PBEsol on HSE06 geometries run on α-Al2O3 (#167), nearest-neighbor H_{i}–F_{O} pair, charge +1, spin 1/2, about C1 symmetry, nucleus: Al with 5 O at 1.86 to 1.95 Å, 1 H at 1.93 Å and 1 F at 2.03 Å, 1.93 Å from the atom with the most spin (remark: this charge is never the stable one; the isotropic part lacks core polarization) finished: isotropic ²⁷Al hyperfine coupling a = -5.09 MHz, axial ²⁷Al hyperfine coupling b (A∥ = a + 2b) = 4.20 MHz